{"compound": "AgInSTe", "space_group": "I2_12_12_1", "system": "-0.75% uniaxial strain along [010]", "method": "PBE+D3", "calculated band gap [eV]": 0.36}